Simulation summary

Task: estimate the rev-vdW-DF2 on r2SCAN+rVV10 geometries result for one H2 molecule in amorphous SiO2 of ordinary density, built by bond switching (at one cell's lowest site, centred 3.09 Å from the nearest atom of the undisturbed glass, closest contact H to O 2.74 Å) (remark: not checked against measurements; the glass is a bond-switching model).
Answer: energy of solution from the gas phase (negative if energetically favourable) -0.15 eV

Task: estimate the r²SCAN result for an O atom (neighbours Ga at 1.87 Å (which has 4 O), In at 2.11 Å (3 O), In at 2.17 Å (5 O); 3.24 Å from the defect) at an O vacancy (charge +1; the missing O was bonded to 1 In and 2 Ga; nearest metals In at 1.6 Å, Ga at 2.6 Å, Ga at 3.1 Å, Zn at 3.3 Å and Ga at 3.4 Å) in amorphous oxide with a metal composition of In:Ga:Zn = 1:4:1 (remark: not checked against measurements; a learned potential made the glass; this form is never the stable one in HSE06).
Answer: isotropic ¹⁷O hyperfine constant a_iso -60.3 MHz, smallest-magnitude principal value of the ¹⁷O hyperfine tensor -52.0 MHz, oxygen-17 principal hyperfine parameter A of intermediate magnitude -52.5 MHz and ¹⁷O HFC tensor principal value of greatest magnitude -76.5 MHz

Task: estimate the rev-vdW-DF2//r2SCAN+rVV10 result for the reaction butanal → butanal* (bound by its C and its O) on amorphous TiO2 with 4.1 OH/nm² (1.46 nm² cell) (remark: r2SCAN+rVV10 missed its lab check on barriers; one patch of a glass that a learned potential made).
Answer: energy barrier with respect to the adsorbed state 0.39 eV and transition-state level, with the zero of energy at the separated reactants -0.65 eV

Q: What does HSE06-D3(BJ)//r2SCAN+rVV10 give for the reaction O-AlMe2* + O3 → O-AlMe(CH2-OOOH)* (oxidant's insertion; following O-H* + AlMe3 → O-AlMe2* + CH4; the grafted Al is bonded to one O and one OH of the surface) on OH-terminated α-Al2O3(0001) with a bridging-OH coverage of 15.3 per nm² (1.37 nm² cell) (remark: not checked against measurements; a higher saddle may lie on the way; an electron probably moves on adsorption; its electronic state is in doubt; one determinant describes ozone poorly; the surface has already gained unpaired spins)?
A: The activation energy with respect to the adsorbed reactant is 0.92 eV and the max(E_j − E_i) over all states i and later states j of the reaction path is 0.92 eV.

Task: estimate the r2SCAN+rVV10 result for an interstitial oxygen atom in GeAsSe [Pnna].
Answer: shortest O–As bond length, q = 0 1.81 Å and shortest O–Ge bond length, q = -2 1.85 Å

Task: estimate the transition-state theory on r2SCAN-D4//PBE0-D3(BJ) result for the gas-phase reaction SiMe3(NiPr2) → SiHMe3 + iPrN=CMe2 (remark: not checked against measurements).
Answer: log10(k∞/s⁻¹) at 200 °C -21.0, log10(k∞/s⁻¹) at 300 °C -15.1 and log10(k∞/s⁻¹) at 400 °C -10.9

Task: estimate the HSE06 result for Cl on C's site in 3C-SiC [F-43m] (3C polytype, charge +2, spin 1/2, about Td symmetry, nucleus: C with 4 Si at 1.88 to 1.89 Å, 3.27 Å from the atom with the most spin, mean of 12 alike) (remark: the cell is far too small for this state).
Answer: ¹³C Fermi contact term a 2.80 MHz, b(¹³C) (where A∥ = a + 2b) -0.02 MHz, Voronoi spin population of the atom 0.003 electrons and p-orbital spin population in the atom's PAW sphere -0.001 electrons

Task: estimate the HSE06 ΔSCF result for a Zr atom (bonded to 7 O at 2.00 to 2.33 Å; 3.0 Å from the defect's centre; 1.1 Å into the orthorhombic Hf0.5Zr0.5O2 from the interface) at interstitial H (charge +1; 1.4 Å into the amorphous SiO2 from the interface) in a stack of Hf0.5Zr0.5O2 (orthorhombic, (100) orientation) on SiO2 (amorphous) (remark: atoms' shifts narrowly missed their lab check; one small model of the interface; the alloy is an ordered stand-in).
Answer: core-level Zr 3d binding-energy shift (relative to the mean line inside the orthorhombic Hf0.5Zr0.5O2 without the defect) 0.63 eV

Task: estimate the rev-vdW-DF2//r2SCAN+rVV10 result for the reaction O(g) → O(surface) on Al(111) slab, initially bare, with O surface coverage of 21.8 atoms per square nanometre (0.83 nm² cell) (remark: r2SCAN+rVV10 missed its lab check; a rebuilt layer, which a real surface needn't reach).
Answer: mean energy change of the reaction on going from zero to this coverage -8.02 eV

Q: What does LAK on r2SCAN geometries give for an O atom (bonded to 3 In; 3.02 Å from the defect) at interstitial H (charge -1; as H on metal; nearest metals In at 1.9 Å, Ga at 2.4 Å, In at 2.6 Å, Ga at 2.9 Å and In at 3.0 Å) in amorphous In-Ga mixed oxide with a molar In-to-Ga ratio of 2:1 (remark: such values missed their lab check; a learned potential made the glass; usually not the lowest form at this charge)?
A: The C_Q(¹⁷O) is -2.22 MHz.

Task: estimate the PBEsol on r2SCAN geometries result for an extra Pb atom in amorphous InGaZnO4 (charge +3, Fermi level at mid-gap, mean over cells' lowest sites) (remark: not checked against measurements; a learned potential made the glass).
Answer: formation energy in the Pb-rich limit (bulk Pb reference) -1.38 eV and solution energy (atomic Pb reference) -4.72 eV

Task: estimate the r²SCAN result for the (-111) twin boundary of monoclinic ZrO2 (remark: not checked against measurements; may depend on the cell's size).
Answer: work of separation (W_sep) 1.47 J/m2

Task: estimate the LDA result for wurtzite GaN with Sc on 37.5% of the cation sites (stress-free, one quasi-random Ga30Sc18N48 cell, uniform polarization reversal through the layered hexagonal structure) (remark: the same calculation in r2SCAN+rVV10 missed its lab check; real films switch at far lower fields).
Answer: intrinsic switching field from the maximum slope of the energy path, forward 14.3 MV/cm and intrinsic coercive field from max. dE/dP along the path, backward switching 14.3 MV/cm

Q: What does LDA on r2SCAN+rVV10 geometries give for a wurtzite-type ZnO(0001) capacitor with Nb-terminated NbN(111) electrodes at zero bias (8 cation planes thick, rock-salt NbN strained to fit the film, single domain) (remark: the same calculation in r2SCAN+rVV10 missed its lab check; an interface reacted; carriers spilled into the film in r2SCAN+rVV10, so barriers and fields reflect a pinned band edge, not the interface; includes any change in the interface's bonding)?
A: The ΔΦ_B for electrons (P away from electrode − P toward electrode) is -0.72 eV.

Q: What does HSE06-D3(BJ)//r2SCAN+rVV10 give for the reaction SiMe3(NMe2) → SiMe3* + NMe2* (SiMe3(NMe2) = (dimethylamino)trimethylsilane) on clean a-HfO2 surface (1.19 nm² cell) (remark: r2SCAN+rVV10 missed its lab check on barriers; a lower path may exist; one patch of a glass that a learned potential made)?
A: The energy barrier with respect to the adsorbed state is 0.80 eV and the transition-state level, with the zero of energy at the separated reactants is -1.14 eV.

Task: estimate the r2SCAN+rVV10 result for a surface Ga atom (bonded to 4 O, and to N of the adsorbate; 0.8 Å below the adsorbate-free surface's top heavy atom; one of 2 alike) beside intact adsorbed ZrCp(NMe2)3 on amorphous InGaZnO4 with 6.9 OH groups/nm² (coverage 0.86 per nm²) (remark: one small patch, and a learned potential made the glass; the surface is metastable, as it has a lower form; at best metastable, as a reacted form is lower).
Answer: shortest Ga–O bond 1.85 Å, distance from Ga to its farthest bonded O neighbor 1.94 Å and length of the Ga-N bond to the adsorbed species 2.07 Å

Q: What does r²SCAN give for P on B's site in Al7BN8 [Cm] (an ordered alloy) (remark: this charge state isn't settled)?
A: The Q_Bader(P), q = -4 is -0.90 e.

Q: What does ωB97M-V//PBE0-D3(BJ) give for the gas-phase reaction TiF3Cl → TiF3 + Cl?
A: The bond dissociation enthalpy, ΔH_298 is 380.6 kJ mol⁻¹, the Gibbs energy change on reaction at 298 K and 1 bar is 340 kJ mol⁻¹, the Gibbs energy change on reaction at 500 K and 1 bar is 312 kJ mol⁻¹ and the Gibbs energy change on reaction at 700 K and 1 bar is 285 kJ mol⁻¹.

Q: What does RPBE on r2SCAN+rVV10 geometries give for a shorted capacitor of polar (Pca21) Hf0.5Zr0.5O2 (001) between Ti-ended TiN(111) electrodes (8 cation planes thick, ordered alloy, rock-salt TiN strained to fit the film, abrupt single-domain model, polarization counted from cubic fluorite, polarized from bottom to top, with one O vacancy between cation planes 7 and 8 from the bottom, on a site that is fourfold in the bulk, one per 79 Å², neutral cell) (remark: not checked against measurements; the film became distorted at an interface)?
A: The E_f(vacancy) (vs. O2 at 0 K, uncorrected) is 4.84 eV.

Task: estimate the r²SCAN result for an In atom (bonded to 6 O; 3.28 Å from the defect) at interstitial H (charge -1; as H on metal; nearest metals Zn at 1.7 Å, In at 1.9 Å, Zn at 2.5 Å, Zn at 3.2 Å and In at 3.3 Å) in amorphous In-Zn mixed oxide with a molar In-to-Zn ratio of 1:1 (remark: not checked against measurements; a learned potential made the glass; usually not the lowest form at this charge; without the cell's charged background, about 0.2 eV higher per unit of positive charge; with the core hole its sign may differ).
Answer: ΔE_B(In 1s, initial state) with respect to the pristine-film In average -0.20 eV and In 1s BE shift (initial state only, same atom, defective minus pristine) -0.10 eV

Q: What does HISS give for an O vacancy near an interface of the HfO2/SiO2/Si(001) stack (1.1 Å into the amorphous HfO2 from interface 2, the first interface of SiO2 with HfO2, at a site bonded to 3 Hf) (remark: one site in one model; shallow levels aren't counted; a lower structure may be missing)?
A: The stable charge state at the Si VBM is 2 e and the charge state of lowest formation energy at the Si conduction band minimum is 0.00 e.

Task: estimate the rev-vdW-DF2 result for SiHBr2 adsorbed on Si-terminated ZrSi2(021) (axes c < a < b) (remark: this method missed its lab check).
Answer: formation energy relative to HBr(g), SiH4(g) and H2(g) -2.75 eV

Q: What does transition-state theory on ωB97M-V//PBE0-D3(BJ) give for the gas-phase reaction SiMe3(NC4H8) + HF → SiMe2F(NC4H8) + CH4 (NC4H8: pyrrolidino) (remark: not checked against measurements; the barrier from the reactants' complex may be much higher)?
A: The log10(k_obs/s⁻¹) under pseudo-first-order conditions, 100 Pa co-reactant, 200 °C is -11.9, the log10(k_obs/s⁻¹) under pseudo-first-order conditions, 100 Pa co-reactant, 300 °C is -9.4 and the log10(k_obs/s⁻¹) under pseudo-first-order conditions, 100 Pa co-reactant, 400 °C is -7.7.

Q: What does LAK on r2SCAN geometries give for SiGe (F-43m) at a substitutional N doping level of 8.7×10²⁰ cm⁻³ (Si-site dopant fraction x = 3.7%) (ordered alloy, periodic array of neutral dopants, at the undoped r2SCAN lattice, no spin-orbit coupling) (remark: not checked against measurements)?
A: The energy shift of the top of the valence band on doping, with the cores of the host atoms lined up is -0.048 eV, the unfolded weight at the valence band edge E_v is 94 %, the N contribution to the valence band maximum is 1.6 %, the dopant-induced CB edge shift (host-core reference) is -0.020 eV, the remaining spectral weight at the bottom of the conduction band is 92 % and the N character of the CBM is 3.8 %.